Compound; Space group; System; Functional; Mean distance to the nearest neighbour [Å]; Distance between the film's outermost nuclei [Å]; Shortest distance between two atoms [Å]
PaCl4; I41/amd; (001) surface, 11.2 Å film; PBEsol; 2.633; 10.29; 2.499
ScPdP; Pnma; (001) surface, 7.4 Å film; r2SCAN; 2.511; 6.171; 2.430
Nb6Mn5Ru; Immm; (001) surface, 6.5 Å film; PBEsol; 2.568; 4.465; 2.473
cubic HfIrMoZr(110) surface; F4̄3m; film 6.9 angstroms in thickness; r2SCAN; 2.777; 4.641; 2.692